Within DFT (PBE), rhombohedral GaTlZnO4 (R3m) (+1% axial strain in the [11-20] direction) is found to have a volume per atom of 12.8 Å³ per atom. Within r2SCAN meta-GGA, Ni3In2S2 (R-3m) is found to have a formation energy from the elements of -0.50 eV per atom. orthorhombic GeWO5 (Amm2) was studied in DFT (PBEsol), where its volume per atom equals 12.4 Å³ per atom. Within PBE+D3(BJ), ZrSnTe4 (P2/m) is found to have a volume per atom of 30.5 Å³ per atom. Within DFT (PBEsol), tetragonal Pt3Co3Fe2 (P-4m2) (-1.2% axial strain in the [001] direction) is found to have a near-Fermi-level density of states (DOS, window half-width ≈ 0.2 eV) of 0.817 states/eV per atom, a degree of spin polarisation around EF of -51.14 % and a largest on-site spin moment of 3.010 μB. Within DFT (PBEsol), rhombohedral Cr3TiO6 (R3) (under uniaxial strain of +2% in the [1-100] direction, other dimensions fixed) (remark: doubtful: the average over energy may be far from the value at the Fermi level itself, and can even change the other way) is found to have a near-Fermi-level density of states (DOS, window half-width ≈ 0.2 eV) of 0.387 states/eV per atom. Within DFT (PBE), orthorhombic Cu2Pt2RhCo (Pmm2) (at the lattice parameters of CoRhNi2Cu2) is found to have a net magnetization of 0.41 Bohr magnetons per atom. Within r2SCAN meta-GGA, tetragonal Ti2CaSrO6 (I-42m) ((001)-plane biaxial strain: -3.6%, cell clamped out of plane) is found to have a minimum optical phonon frequency ω_min at the Γ point (imaginary modes negative) of 79.47 cm^-1, a direction-averaged optical dielectric constant of 5.601, an orientationally averaged refractive index in the long-wavelength limit of 2.367 and a linear birefringence (e-ray index minus o-ray index) of -0.019. GaAlO3 (R3m) was studied in DFT (PBE) (remark: doubtful), where its near-Fermi-level density of states (DOS, window half-width ≈ 0.2 eV) equals 0.084 states/eV per atom. cubic IrMo (Pm-3m) was studied in DFT (PBEsol), where its near-Fermi-level density of states (DOS, window half-width ≈ 0.2 eV) equals 1.903 states/eV per atom, its average electron speed at the Fermi level equals 4.006 10⁵ m/s and its relative energy vs. the P-3m1 polymorph equals 238.3 meV per atom. Within rev-vdW-DF2, monoclinic TiHfO4 (C2/m) (+1.6% (001) biaxial strain) is found to have a CBM effective mass of 0.87 m₀. orthorhombic VNb3O8 (Cmmm) (-2% axial strain in the [010] direction) was studied in DFT (PBEsol) (remark: not the ground state), where its net magnetization equals 0.27 Bohr magnetons per atom.